Computed values

With HSE06 on r²SCAN geometries, we obtain for an O atom (bonded to 3 In; to 4 In without the defect; 3.52 Å from the defect) at an O vacancy (charge +2; the missing O was bonded to 3 In and 1 Zn; nearest metals In at 2.4 Å, In at 2.6 Å, Zn at 2.8 Å, In at 3.2 Å and Zn at 3.3 Å) in low-density amorphous InGaZnO4 (5.24 g/cm³) (remark: such values missed their lab check; a learned potential made the glass; includes a lasting rearrangement of the glass; the sign means little, as η is near 1) a ¹⁷O quadrupolar coupling constant C_Q of -4.17 MHz.